{"compound": "amorphous HfO2 surface with 6.7 F atoms per nm²", "system": "tricarbonyl(trimethylenemethane)ruthenium adsorbed on a full inhibitor layer of aniline (bound by aniline → aniline*; 3.3 per nm²), less one molecule per cell,, surface cell area 1.19 nm², p = 10 Pa", "method": "transition-state theory on ωB97M-V//r²SCAN+rVV10", "remark": "not checked against measurements; one patch of a glass that a learned potential made; the slab has a lower form; with estimated vibrations", "lg θ_eq for molecular adsorption at 250 °C, with no reactions considered": -7.2}
{"compound": "amorphous SiO2 surface bearing 4.1 OH groups per nm²", "system": "reaction O-H* + NiCp2 → O-Ni(C5H5)* + CpH (NiCp2 = bis(cyclopentadienyl)nickel) at a full inhibitor layer of (dimethylamino)trimethylsilane (bound by SiMe3(NMe2) + H* → SiC3H9* + C2H7N; 2.8 per nm²), 1.45 nm² periodic slab model", "method": "HSE06-D3(BJ)//r²SCAN+rVV10", "remark": "not checked against measurements; one patch of a glass that a learned potential made; the slab has a lower form", "transition-state energy relative to the separated reactants [eV]": 2.27, "activation energy E_a referenced to the adsorbed state [eV]": 2.86, "shift of the transition-state energy by the inhibitor, inhibited less uninhibited surface, each at its best site [eV]": 2.14, "energy change of reaction from isolated reactants to adsorbed products [eV]": 1.29, "reaction energy between isolated reactants and isolated products [eV]": 1.09}
{"compound": "wz-CoO(0001) with 5.7 bridging OH nm⁻², as a model of the native oxide on cobalt", "system": "tetrakis(dimethylamido)hafnium adsorbed on a full inhibitor layer of 3-hexyne (bound by hexyne + H* → C6H11*; 2.8 per nm²), 1.40 nm² periodic slab model", "method": "HSE06-D3(BJ)//r²SCAN+rVV10", "remark": "not checked against measurements", "E_ads of the molecule (negative = bound) [eV]": -0.60}
{"compound": "tungsten (110) surface with an ordered (2×1) oxygen adlayer in three-fold hollows at half-monolayer coverage", "system": "reaction Ru(tmm)(CO)3 → C7H5O3Ru* + H* (by C-H scission, on the surface's metal atoms; Ru(tmm)(CO)3 = tricarbonyl(trimethylenemethane)ruthenium), surface cell area 1.13 nm², p = 10 Pa", "method": "transition-state theory on r²SCAN+rVV10", "remark": "this method missed its lab check on sticking probabilities; a lower, reacted state exists; a structure isn't fully relaxed; the saddle may be that of another motion", "log10(k_rev/s⁻¹) at 250 °C": 0.4, "log10 of the fraction of impinging molecules that react at 250 °C": -5.4}
{"compound": "amorphous Al2O3 surface bearing 7.2 OH groups per nm²", "system": "WOCl4 adsorbed on a full inhibitor layer of aniline (bound by aniline + OH* → C6H6N* + H2O; 4.5 per nm²), less one molecule per cell,, 1.11 nm² periodic slab model", "method": "transition-state theory on HSE06-D3(BJ)//r²SCAN+rVV10", "remark": "not checked against measurements; its electronic state is in doubt; one patch of a glass that a learned potential made; the slab has a lower form; with estimated vibrations", "Arrhenius parameter E_a of molecular desorption at 400 °C [eV]": 0.69, "log10 of the first-order rate constant for molecular desorption in s⁻¹ at 250 °C": 10.9, "log10 of the first-order rate constant for molecular desorption in s⁻¹ at 400 °C": 12.4}
{"compound": "amorphous Si3N4 with 4.3 NH2 and 4.3 NH per nm²", "system": "H2 adsorbed on a full inhibitor layer of butyltrihydroxysilane (bound by Si(nBu)(OH)3 + NH2* → SiC4H11O3* + NH3; 3.4 per nm²), 1.16 nm² cell", "method": "r²SCAN+rVV10", "remark": "one patch of a glass that a learned potential made; the slab has a lower form", "supercell dipole moment change due to adsorption, positive when the positive end points to the vacuum [e Å]": 0.02, "zero-point energy correction to the adsorption energy [eV]": 0.07, "harmonic ΔS of adsorption at 250 °C and 1 bar [J/(mol K)]": -85}
{"compound": "clean (100)-oriented TiN surface", "system": "reaction [C6H6N]* + ZnEt2 → Et* + [C6H6N]ZnEt (ZnEt2 = diethylzinc) at a full inhibitor layer of aniline (bound by aniline → C6H6N* + ½ H2; 4.5 per nm²), surface cell area 1.78 nm², p = 10 Pa", "method": "transition-state theory on rev-vdW-DF2//r²SCAN+rVV10", "remark": "not checked against measurements; from a constrained structure, not a true saddle; with estimated vibrations", "activation energy for reaction out of the adsorbed state from the Arrhenius equation at 250 °C [eV]": 2.19, "log10 of the rate constant from the adsorbed state in s⁻¹ at 250 °C": -7.8, "log10(k_rev/s⁻¹) at 250 °C": 12.6, "log10 of the fraction of impinging molecules that react at 250 °C": -22.2}
{"compound": "clean (100) surface of copper", "system": "reaction [C6H5N]H* + Hf(NMe2)4 → [C6H5N]Hf(NMe2)3* + HNMe2 (Hf(NMe2)4 = tetrakis(dimethylamido)hafnium) at a full inhibitor layer of aniline (bound by aniline → C6H6N* + ½ H2; 3.9 per nm²), less one molecule per cell,, surface cell area 1.01 nm², p = 10 Pa", "method": "transition-state theory on r²SCAN+rVV10", "remark": "not checked against measurements; with estimated vibrations", "lg(A/s⁻¹) for the forward reaction of the adsorbed reactant, T = 250 °C": 9.9, "log10 of the rate constant from the adsorbed state in s⁻¹ at 250 °C": -2.7}